Computed values

crystal & case & method & remark & molecular adsorption energy (negative if bound) [eV] \\
\hline
clean Cu(100) & tricarbonyl(trimethylenemethane)ruthenium adsorbed on a full inhibitor layer of aniline (bound by aniline → C6H6N* + ½ H2; 3.9 per nm²), slab cell with a surface area of 1.01 nm² & r2SCAN+rVV10 & not checked against measurements & -0.63 \\
bare W(110) & H2O adsorbed on a full inhibitor layer of methanethiol (bound by MeSH → CH3S* + ½ H2; 8.1 per nm²), 1.48 nm² cell & RPBE//r2SCAN+rVV10 & r2SCAN+rVV10 missed its lab check on layers' densities and losses & 0.13 \\
amorphous HfO$_{2}$ with 6.7 OH/nm² & HfCl4 adsorbed on a full inhibitor layer of benzoic acid (bound by PhCOOH + OH* → C7H5O2* + H2O; 5.0 per nm²), less one molecule per cell,, slab cell with a surface area of 1.19 nm² & r2SCAN+rVV10 & not checked against measurements; one patch of a glass that a learned potential made & -0.53 \\
amorphous SiO$_{2}$ with 4.1 OH/nm² & (1,3-cyclohexadiene)(methylcyclopentadienyl)iridium adsorbed, slab cell with a surface area of 1.45 nm² & ωB97M-V//r2SCAN+rVV10 & not checked against measurements; one patch of a glass that a learned potential made; the slab has a lower form & -1.17 \\